Compound, Case, Method, Remark, Vacuum-referenced VBM of the slab's upper half [eV], CBM of the slab's upper half vs. vacuum [eV]
"F-substituted β-Si3N4(10-10) (2.3 N nm⁻² removed from the bare surface, 3 F added per N removed)", 1.32 nm² cell, HSE06//r²SCAN+rVV10, "a rebuilt layer, which a real surface needn't reach", -8.04, -2.77